First-principles data

Al1 Co1 Ir1 Ti1 in Pmmm, #47, on the lattice of TiCoNiAl | HISS | mean density of states in a window of roughly ±0.2 eV centred on E_F: 0.167 states/eV per atom | spin polarization P close to the Fermi level: 82.03 % | highest spin moment of any atom: 1.546 μ_B
In2 Se1 Te1 in P1, #1 | DD-r2SCANH | calculated energy band gap: 1.3 eV
Co1 Li3 O4 in Cmmm, #65 | OFR2 (remark: not the ground state) | magnetic moment per atom: 0.2 μB per atom
CdRhNiTl in F-43m | RPA@r2SCAN | formation energy from the elements: 0.0 eV atom⁻¹
As1 Ga1 Mg1 O1 in Pca21, #29 | HSE06 | calculated energy band gap: 1.7 eV
Ag1 Cu1 in Pm-3m, #221 | r2SCAN | average volume per atom: 14 Å^3/atom
S4 Te1 Zn5 in I-4, #82 | LDA | calculated E_g^dir: 1.584 eV
Si2 Y3 in R-3m, #166 | HSE06+D3(BJ) | calculated energy band gap: 0.0 eV
Ag2 Cl6 Pb1 Sr1 in R-3, #148, +1.5% uniaxial strain along [1-100] | r2SCAN | lowest optical phonon frequency at Γ (imaginary shown as negative): 35.98 cm-1
In1 Ir2 Zr1 in P4/mmm, #123 | HSE06 | incompressibility: 215 GPa
MnTe2 in P-3m1 | rVV10 | incompressibility: 36 GPa; vs measured: MnTe2 (pyrite, Pa-3): bulk modulus = 32.4 GPa
Al3 In1 P1 Sb3 in R3m, #160, -1% uniaxial strain along [11-20] | LDA | calculated energy band gap: 0.3 eV
Be1 Cu2 Ge1 Te4 in I-42m, #121 | r2SCAN | cell length a: 5.869 Å | unit-cell parameter c: 11.93 Å | crystal density: 5.810 g cm⁻³ | mean NN distance: 2.521 Å | average distance from Cu to its 4 nearest neighbors: 2.543 Å
Au1 Cu1 K2 Te2 in P-6m2, #187 | PBEsol (remark: without LO-TO splitting) | highest phonon wavenumber at q = 0 (without LO–TO splitting): 148 cm-1
Ti4SiC2Sb in P-6m2 | PBEsol | lowest optical phonon frequency at Γ (imaginary shown as negative): 95.10 cm-1 | phonon contribution to the basal-plane electrical resistivity at 300 K: 14.62 μΩ-cm | phonon-limited resistivity along the c axis at 300 K: 28.71 μΩ-cm | electron-phonon interaction constant lambda: 0.362 | electronic mean free path ℓ at 300 K: 6.801 nm
Au1 Ca2 Ni2 in Immm, #71 | PET-OMat-S (machine-learned potential) | lowest optical phonon frequency at Γ (imaginary shown as negative): 81.00 cm-1
I4 K2 Mg1 in I4/mmm, #139 | BLYP | average volume per atom: 47 Å^3/atom
Y2ScAlN4 in Pmmm | r2SCAN | lowest optical phonon frequency at Γ (imaginary shown as negative): -311.8 cm-1
C2 Mg1 P1 Ti4 in P-6m2, #187 | r2SCAN+SOC | average volume per atom: 14 Å^3/atom
In1 La1 Sn1 Y1 in F-43m, #216, on the lattice of CaLaInSn | LDA (VWN) | mean density of states in a window of roughly ±0.2 eV centred on E_F: 0.852 states/eV per atom | average electron speed at the Fermi level: 4.069 10⁵ m/s
Ag4 Ga1 In1 Li2 in P4/mmm, #123 | PET-OMat-S (machine-learned potential) | average volume per atom: 17 Å^3/atom
Y2ZrN3 in P-3m1, at 12 GPa | PET-OMAD-S (machine-learned potential) | average volume per atom: 13 Å^3/atom
delafossite YCuO2 in R-3m, #166, +2% uniaxial strain along [11-20] | r2SCAN (remark: without LO-TO splitting) | highest phonon wavenumber at q = 0 (without LO–TO splitting): 678 cm-1
In1 Sr4 Zn1 in P4/mmm, #123, +1.2% uniaxial strain along [001] | r2SCAN+SOC | mean density of states in a window of roughly ±0.2 eV centred on E_F: 0.779 states/eV per atom | energy relative to the unstrained structure: 0.555 meV per atom | uniaxial tensile stress (negative in compression): 0.300 GPa